Crystal & Symmetry & Theory & Maximum local magnetic moment [μB] & μ_0M_s [T] & E(lowest non-FM order) − E(FM) [meV per magnetic atom] \\
\hline
triclinic CuPd(HCO₃)(NO₃)₃ & P-1, #2 & r2SCAN+U+rVV10 & 0.72 & 0.00 & -2 \\